Calculated properties

Formula & Space group & Case & Theory & Calculated band gap [eV] \\
\hline
LiGaSe2 & - & (11-20) film, about 8 Å thick (on the ordered crystal's own axes), with Te for the outermost Se & hybrid DFT (HSE06) & 2.13 \\
TaNi$_2$ & I4/mmm, no. 139 & (110) slab, 9.0 Å thick & DFT-PBEsol & 0.00 \\